1. Ta5Mn4Fe (P4/mmm): PET-OMat-S (machine-learned potential) bulk elastic modulus 224 GPa
2. ordered PbS0.5Te0.5 (Cmmm): HSE calculated band gap 0.8 eV